Calculated properties

Ga$_{2}$Co$_{3}$Fe [P4/mmm] was studied in PBEsol+SOC, where its DOS near E$_{F}$ (about ±0.2 eV) equals 0.496 states/eV per atom, its largest atomic spin magnetic moment equals 2.767 Bohr magnetons and its maximum absolute m$_{orb}$ over all atomic sites equals 0.050 Bohr magnetons.